Within ωB97X-D3(BJ), an intermediate of the gas-phase ligand exchange TiHCpCl2 + BH3 → TiH2CpCl + BH2Cl (singlet state, after bond formation but before bond cleavage) is found to have a B–Cl distance (bond formed in the reaction) of 1.91 Å and a Mayer bond order for the boron–chlorine bond established in the course of the reaction of 0.81.